DFT results

At the r²SCAN level, Hg₆Ge₂O₇ (C2/m) shows an electron effective mass along [010] of 0.93 mₑ, a me* (27° from c*) of 1.2 mₑ and an electron effective mass me* at 5° to [101̄] of 1.9 mₑ.
At the r²SCAN level, BaPrSn₂S₆ (Pmc2₁) shows an effective mass of electrons along the crystallographic a axis of 0.24 mₑ, an electron m* (∥ c) of 0.38 mₑ and an electron effective mass along [010] of 0.38 mₑ.